{"formula": "wurtzite ZnO alloyed with Mg at 50% of the cation sites", "case": "zero stress, single Zn24Mg24O48 SQS, lowest-energy unconstrained switching path found, 48 f.u. reversed", "xc": "r2SCAN meta-GGA", "remark": "not checked against measurements; its saddle is one of uniform reversal", "polarisation switching barrier [meV per formula unit]": 37.5}
{"formula": "Pca2₁ ZrO2 with 3.12% Sr on cation sites, compensated by vacancies on 1.56% of O sites", "case": "stress-free, single Zr31SrO63 special quasirandom structure, collective polarization reversal through the nonpolar tetragonal intermediate", "xc": "DFT (PBEsol)", "remark": "not checked against measurements", "polarisation switching barrier [meV per formula unit]": 35.9, "ΔE between final and initial polarization states, E_final − E_initial, with dopants kept on their original sites [meV per formula unit]": 22.4, "½ΔP on switching, c-axis component [μC cm⁻²]": 48.8}
{"formula": "ZrO2 in the polar orthorhombic Pca2₁ phase with Y on 12.5% of the cation sublattice, layered by filling adjacent cation planes ⊥ b in turn, and charge-compensating vacancies on 3.12% of O sites", "case": "Zr28Y4O62 cell at zero stress, coherent polarization reversal via the tetragonal structure", "xc": "HSE06 on r2SCAN+rVV10 geometries", "remark": "not checked against measurements; the polar phase is strongly distorted; includes an atom's hop to another site", "polarisation switching barrier [meV per formula unit]": 13.6}
{"formula": "tellurium-doped Hf0.5Zr0.5O2 in the polar Pca2_1 phase, Te on 6.25% of cation sites", "case": "zero pressure, single Hf15Zr15Te2O64 SQS realization, uniform (no nucleation or domain walls) switching via Pbcm with through-plane O displacement past the cations", "xc": "DFT-LDA", "remark": "not checked against measurements", "polarisation switching barrier [meV per formula unit]": 158.4, "ΔE between final and initial polarization states, E_final − E_initial, with dopants kept on their original sites [meV per formula unit]": 0.5, "½ΔP on switching, c-axis component [μC cm⁻²]": 70.0}
{"formula": "Pca2₁ Hf0.5Zr0.5O2 with 3.12% Ca on cation sites, compensated by vacancies on 1.56% of O sites", "case": "stress-free, single Zr16Hf15CaO63 special quasirandom structure, collective polarization reversal through the nonpolar tetragonal intermediate", "xc": "DFT-LDA", "remark": "not checked against measurements", "polarisation switching barrier [meV per formula unit]": 42.7, "ΔE between final and initial polarization states, E_final − E_initial, with dopants kept on their original sites [meV per formula unit]": 16.1, "½ΔP on switching, c-axis component [μC cm⁻²]": 51.4}
{"formula": "magnesium- and molybdenum-codoped wurtzite AlN, with 25% and 8.33% of cation sites occupied, respectively", "case": "fully relaxed, one Al32Mg12Mo4N48 SQS, uniform switching through the layered hexagonal (P6_3/mmc) structure", "xc": "r2SCAN+rVV10", "remark": "not checked against measurements; an electronic state is unsure; a structure wasn't relaxed in its final electronic state; sensitive to the k-mesh or electronic state", "polarisation switching barrier [meV per formula unit]": 101.3, "ΔE between final and initial polarization states, E_final − E_initial, with dopants kept on their original sites [meV per formula unit]": 23.5}
{"formula": "polar o-phase of ZrO2 (Pca2₁)", "case": "(001)-oriented film under +1% epitaxial (biaxial) strain, coherent switching by the shift-across (SA) path through Pbcm", "xc": "r2SCAN meta-GGA", "remark": "not checked against measurements", "polarisation switching barrier [meV per formula unit]": 150.5, "½ΔP on switching, c-axis component [μC cm⁻²]": 69.6}
{"formula": "Be-substituted wurtzite AlN, 6.25% on cation sites, with 2.08% of N sites vacant to compensate", "case": "fully relaxed, one Al45Be3N47 SQS, uniform switching through the layered hexagonal (P6_3/mmc) structure", "xc": "r2SCAN+rVV10", "remark": "not checked against measurements", "polarisation switching barrier [meV per formula unit]": 185.9, "ΔE between final and initial polarization states, E_final − E_initial, with dopants kept on their original sites [meV per formula unit]": -0.6, "½ΔP on switching, c-axis component [μC cm⁻²]": 130.2}
{"formula": "polar orthorhombic (Pca21) Hf0.5Zr0.5O2 with La on 6.25% of the cation sites and compensating vacancies on 1.56% of the O sites", "case": "stress-free, one quasi-random Hf15Zr15La2O63 cell, lowest unconstrained path found for polarization reversal in 32 formula units", "xc": "r2SCAN meta-GGA", "remark": "not checked against measurements", "polarisation switching barrier [meV per formula unit]": 45.4}
{"formula": "polar orthorhombic (Pca21) Hf0.5Zr0.5O2 with Dy on 6.25% of the cation sites and compensating vacancies on 1.56% of the O sites", "case": "stress-free, one quasi-random Hf15Zr15Dy2O63 cell, lowest unconstrained path found for polarization reversal in 32 formula units", "xc": "DFT-LDA", "remark": "not checked against measurements", "polarisation switching barrier [meV per formula unit]": 34.4}
{"formula": "cerium-doped ZrO2 in the polar Pca2_1 phase, Ce on 6.25% of cation sites", "case": "film orientation (111), biaxial strain -3%, one Zr30Ce2O64 SQS, switching path: uniform, via Pbcm, oxygen through the cation planes", "xc": "DFT-LDA", "remark": "not checked against measurements", "polarisation switching barrier [meV per formula unit]": 102.7, "ΔE between final and initial polarization states, E_final − E_initial, with dopants kept on their original sites [meV per formula unit]": 8.4, "½ΔP on switching, c-axis component [μC cm⁻²]": 66.1}
{"formula": "wurtzite Al0.75Sc0.25N alloyed with Y at 16.7% of the cation sites", "case": "(0001) layer under equibiaxial strain of -2%, one Al28Sc12Y8N48 special quasi-random cell, domain-wall-free polarity inversion through the h-BN-like layered structure", "xc": "r2SCAN+rVV10", "remark": "not checked against measurements", "polarisation switching barrier [meV per formula unit]": 356.4, "ΔE between final and initial polarization states, E_final − E_initial, with dopants kept on their original sites [meV per formula unit]": -3.1}
{"formula": "12.5% Ce-substituted polar orthorhombic ZrO2 (Pca21) with layer-by-layer dopant filling of adjacent cation planes normal to a", "case": "zero stress, Zr28Ce4O64 supercell, lowest-energy unconstrained polarization switching path found for 32 formula units", "xc": "r2SCAN meta-GGA", "remark": "not checked against measurements", "polarisation switching barrier [meV per formula unit]": 22.9}
{"formula": "carbon-doped HfO2 in the polar Pca2_1 phase, C on 3.12% of cation sites", "case": "zero pressure, single Hf31CO64 SQS realization, uniform (no nucleation or domain walls) switching via Pbcm with through-plane O displacement past the cations", "xc": "DFT (PBEsol)", "remark": "not checked against measurements", "polarisation switching barrier [meV per formula unit]": 226.2, "ΔE between final and initial polarization states, E_final − E_initial, with dopants kept on their original sites [meV per formula unit]": 0.0, "½ΔP on switching, c-axis component [μC cm⁻²]": 70.0}
{"formula": "wurtzite GaN alloyed with B at 4.17% of the cation sites", "case": "(0001)-oriented film at -2% biaxial strain, single Ga46B2N48 special quasirandom structure, lowest unconstrained polarization-switching path found for 48 formula units", "xc": "r2SCAN+rVV10", "remark": "not checked against measurements", "polarisation switching barrier [meV per formula unit]": 126.1}
{"formula": "polar orthorhombic (Pca21) Hf0.5Zr0.5O2 with Sc on 6.25% of the cation sites and compensating vacancies on 1.56% of the O sites", "case": "(001) film at +1% biaxial strain, one quasi-random Hf15Zr15Sc2O63 cell, lowest unconstrained path found for polarization reversal in 32 formula units", "xc": "HSE06 on r2SCAN+rVV10 geometries", "remark": "not checked against measurements; the path passes a structure below both polar states", "polarisation switching barrier [meV per formula unit]": 11.7}
{"formula": "polar orthorhombic (Pca21) HfO2 with Sn on 18.8% of the cation sites", "case": "stress-free, one quasi-random Hf26Sn6O64 cell, uniform polarization reversal with the polar and spacer layers swapping roles", "xc": "DFT-LDA", "remark": "not checked against measurements", "polarisation switching barrier [meV per formula unit]": 64.7, "ΔE between final and initial polarization states, E_final − E_initial, with dopants kept on their original sites [meV per formula unit]": -1.2, "½ΔP on switching, c-axis component [μC cm⁻²]": 51.9}
{"formula": "Ge-doped wurtzite GaN with Ge on 12.5% of cation sites and charge-compensating vacancies on 4.17% of cation sites", "case": "fully relaxed, one Ga40Ge6N48 SQS, uniform switching through the layered hexagonal (P6_3/mmc) structure", "xc": "HSE06 on r2SCAN+rVV10 geometries", "remark": "not checked against measurements", "polarisation switching barrier [meV per formula unit]": 425.5}
{"formula": "polar orthorhombic (Pca21) HfO2 with Ta on 3.12% of the cation sites and N on 1.56% of the anion sites", "case": "stress-free, one quasi-random Hf31TaO63N cell, uniform polarization reversal through the tetragonal structure", "xc": "r2SCAN+rVV10", "remark": "not checked against measurements", "polarisation switching barrier [meV per formula unit]": 85.8, "ΔE between final and initial polarization states, E_final − E_initial, with dopants kept on their original sites [meV per formula unit]": -0.3, "½ΔP on switching, c-axis component [μC cm⁻²]": 54.0}
{"formula": "Pca2₁ HfO2 with 3.12% Ca on cation sites, compensated by vacancies on 1.56% of O sites", "case": "Hf31CaO63 SQS (one configuration), (111) film strained biaxially by -2%, collective polarization reversal, o-t-o path", "xc": "DFT (PBEsol)", "remark": "not checked against measurements; the tetragonal structure is no minimum here, so the path may pass by others", "polarisation switching barrier [meV per formula unit]": 55.2, "ΔE between final and initial polarization states, E_final − E_initial, with dopants kept on their original sites [meV per formula unit]": 21.7, "½ΔP on switching, c-axis component [μC cm⁻²]": 53.0}
{"formula": "wurtzite AlN alloyed with Sc at 16.7% of the cation sites", "case": "(0001)-oriented film at +3% biaxial strain, single Al40Sc8N48 special quasirandom structure, lowest unconstrained polarization-switching path found for 48 formula units", "xc": "DFT-LDA", "remark": "not checked against measurements", "polarisation switching barrier [meV per formula unit]": 57.2}
{"formula": "polar orthorhombic (Pca21) ZrO2 with Gd on 3.12% of the cation sites, Sc on 3.12% of the cation sites and compensating vacancies on 1.56% of the O sites", "case": "stress-free, one quasi-random Zr30GdScO63 cell, uniform polarization reversal through the tetragonal structure", "xc": "HSE06 on r2SCAN+rVV10 geometries", "remark": "not checked against measurements", "polarisation switching barrier [meV per formula unit]": 31.9}
{"formula": "wurtzite GaN alloyed with Y at 25% of the cation sites", "case": "zero stress, single Ga36Y12N48 SQS, lowest-energy unconstrained switching path found, 48 f.u. reversed", "xc": "DFT-LDA", "remark": "not checked against measurements", "polarisation switching barrier [meV per formula unit]": 88.0}
{"formula": "polar orthorhombic (Pca21) ZrO2 with Ca on 3.12% of the cation sites and compensating vacancies on 1.56% of the O sites", "case": "(111) film at 0% biaxial strain, one quasi-random Zr31CaO63 cell, uniform polarization reversal through the tetragonal structure", "xc": "DFT (PBEsol)", "remark": "not checked against measurements", "polarisation switching barrier [meV per formula unit]": 31.8, "ΔE between final and initial polarization states, E_final − E_initial, with dopants kept on their original sites [meV per formula unit]": 12.9, "½ΔP on switching, c-axis component [μC cm⁻²]": 49.4}
{"formula": "Pca2₁ ZrO2 with 6.25% Ni on cation sites, compensated by vacancies on 3.12% of O sites", "case": "zero pressure, single Zr30Ni2O62 SQS realization, uniform (no nucleation or domain walls) switching via Pbcm with through-plane O displacement past the cations", "xc": "r2SCAN meta-GGA", "remark": "not checked against measurements", "polarisation switching barrier [meV per formula unit]": 150.8, "ΔE between final and initial polarization states, E_final − E_initial, with dopants kept on their original sites [meV per formula unit]": 28.1, "½ΔP on switching, c-axis component [μC cm⁻²]": 71.3}
{"formula": "polar orthorhombic (Pca21) Hf0.5Zr0.5O2 with La on 6.25% of the cation sites, Y on 6.25% of the cation sites and compensating vacancies on 3.12% of the O sites", "case": "stress-free, one quasi-random Hf14Zr14La2Y2O62 cell, uniform polarization reversal with oxygen crossing the cation planes, through Pbcm", "xc": "r2SCAN meta-GGA", "remark": "not checked against measurements", "polarisation switching barrier [meV per formula unit]": 165.7, "ΔE between final and initial polarization states, E_final − E_initial, with dopants kept on their original sites [meV per formula unit]": 36.2, "½ΔP on switching, c-axis component [μC cm⁻²]": 70.6}
{"formula": "wurtzite Al0.67Sc0.33N alloyed with B at 16.7% of the cation sites", "case": "zero stress, single Al24Sc16B8N48 SQS, lowest-energy unconstrained switching path found, 48 f.u. reversed", "xc": "DFT-LDA", "remark": "not checked against measurements", "polarisation switching barrier [meV per formula unit]": 48.2}
{"formula": "polar orthorhombic (Pca21) ZrO2 with Zn on 6.25% of the cation sites and compensating vacancies on 3.12% of the O sites", "case": "stress-free, one quasi-random Zr30Zn2O62 cell, lowest unconstrained path found for polarization reversal in 32 formula units", "xc": "r2SCAN+rVV10", "remark": "not checked against measurements", "polarisation switching barrier [meV per formula unit]": 7.8}
{"formula": "polar orthorhombic (Pca21) HfO2 with La on 6.25% of the cation sites and Ta on 6.25% of the cation sites", "case": "stress-free, one quasi-random Hf28La2Ta2O64 cell, uniform polarization reversal with the polar and spacer layers swapping roles", "xc": "DFT-LDA", "remark": "not checked against measurements; the band's highest image may be no saddle; another path to the same state is lower", "polarisation switching barrier [meV per formula unit]": 111.8}
{"formula": "wurtzite AlN with 4.17% Hf on the cation sublattice and 4.17% C on the anion sublattice", "case": "fully relaxed, one Al46Hf2C2N46 SQS, uniform switching through the layered hexagonal (P6_3/mmc) structure", "xc": "DFT (PBEsol)", "remark": "not checked against measurements", "polarisation switching barrier [meV per formula unit]": 172.6, "ΔE between final and initial polarization states, E_final − E_initial, with dopants kept on their original sites [meV per formula unit]": 6.9, "½ΔP on switching, c-axis component [μC cm⁻²]": 128.4}
{"formula": "wurtzite GaN with Sc on 16.7% of the cation sites", "case": "(0001) film at +3% biaxial strain, one quasi-random Ga40Sc8N48 cell, uniform polarization reversal through the layered hexagonal structure", "xc": "HSE06 on r2SCAN+rVV10 geometries", "remark": "not checked against measurements", "polarisation switching barrier [meV per formula unit]": 311.8}
{"formula": "polar o-phase HfO2 with Ce replacing 12.5% of the cations plane by plane, in adjacent cation planes normal to its b axis", "case": "Hf28Ce4O64 cell at zero stress, coherent polarization reversal via the tetragonal structure", "xc": "r2SCAN+rVV10", "remark": "not checked against measurements", "polarisation switching barrier [meV per formula unit]": 57.4, "ΔE between final and initial polarization states, E_final − E_initial, with dopants kept on their original sites [meV per formula unit]": -0.2, "½ΔP on switching, c-axis component [μC cm⁻²]": 48.1}